Computed values

compound  symmetry  system  method  γ_surf [J/m²]
Au2Ag2SnBi  I4mm  (100) surface, 8.3 Å film  DFT-PBEsol  0.8